Computed values

AlYbCsTe3 (Cmcm) by r2SCAN+rVV10 => ε″ (interband, 3 eV) 0.89, ε″ (interband, 5 eV) 10
Zn5Ga6 (C2/m) by r²SCAN => ε″ (interband, 3 eV) 14, ε″ (interband, 5 eV) 2.5
Zn2Ni7La3 (R-3m) by r²SCAN => ε″ (interband, 3 eV) 16, ε″ (interband, 5 eV) 6.5
AgSr2Sb (Amm2) by r2SCAN+rVV10 => ε″ (interband, 0.5 eV) 16, ε″ (interband, 0.75 eV) 11, ε″ (interband, 1 eV) 6.5, ε″ (interband, 1.25 eV) 7.1, ε″ (interband, 1.5 eV) 9.4, ε″ (interband, 2 eV) 13
Au2ScCa (P4/mmm) by r²SCAN => ε″ (interband, 0.5 eV) 31, ε″ (interband, 0.75 eV) 20, ε″ (interband, 1 eV) 12, ε″ (interband, 1.25 eV) 7.8, ε″ (interband, 1.5 eV) 5.4, ε″ (interband, 2 eV) 4.0
BiPtBaAs (Cmcm) by r2SCAN+rVV10 => ε″ (interband, 0.5 eV) 34, ε″ (interband, 0.75 eV) 26, ε″ (interband, 1 eV) 26, ε″ (interband, 1.25 eV) 20, ε″ (interband, 1.5 eV) 19, ε″ (interband, 2 eV) 16
IrMo2Ti8 (C2/m) by r²SCAN => ε″ (interband, 3 eV) 19, ε″ (interband, 5 eV) 10
Zr2FeRh (P4/mmm) by r²SCAN => ε″ (interband, 3 eV) 16, ε″ (interband, 5 eV) 13
Y4CAsS2 (I4/mmm) by r²SCAN => ε″ (interband, 3 eV) 6.0, ε″ (interband, 5 eV) 7.0
ZnPt2Sr (R-3m) by r²SCAN => ε″ (interband, 0.5 eV) 71, ε″ (interband, 0.75 eV) 48, ε″ (interband, 1 eV) 35, ε″ (interband, 1.25 eV) 24, ε″ (interband, 1.5 eV) 20, ε″ (interband, 2 eV) 17
Pd12NbY3 (P4/mmm) by r²SCAN => ε″ (interband, 3 eV) 27, ε″ (interband, 5 eV) 9.3
Nb2Mo3 (P4/mmm) by r²SCAN => ε″ (interband, 0.5 eV) 38, ε″ (interband, 0.75 eV) 33, ε″ (interband, 1 eV) 31, ε″ (interband, 1.25 eV) 35, ε″ (interband, 1.5 eV) 31, ε″ (interband, 2 eV) 23
Au2RhFe (P4mm) by r²SCAN => ε″ (interband, 3 eV) 12, ε″ (interband, 5 eV) 5.8
In6NiCa (P4/mmm) by r²SCAN => ε″ (interband, 3 eV) 13, ε″ (interband, 5 eV) 4.0
AuAgSrBa (F-43m) by r²SCAN => ε″ (interband, 3 eV) 7.1, ε″ (interband, 5 eV) 5.1
GaInAgMg (R3m) by r²SCAN => ε″ (interband, 0.5 eV) 26, ε″ (interband, 0.75 eV) 35, ε″ (interband, 1 eV) 33, ε″ (interband, 1.25 eV) 30, ε″ (interband, 1.5 eV) 31, ε″ (interband, 2 eV) 32